DFT results

Q: What does DD-PBE0 on HSE06 geometries give for the vacancy-Si pair (V_O–Si_La) in hexagonal La2O3 (charge +2, spin 1/2, on the O site with 6 La at a mean 2.73 Å, about Cs symmetry, nucleus: La with 7 O at 2.38 to 2.75 Å, 6.13 Å from the atom with the most spin) (remark: the isotropic part lacks core polarization)?
A: The isotropic HFCC for lanthanum-139 is 12.9 MHz and the ¹³⁹La dipolar hyperfine term A_dip (A∥ = A_iso + 2A_dip) is 0.24 MHz.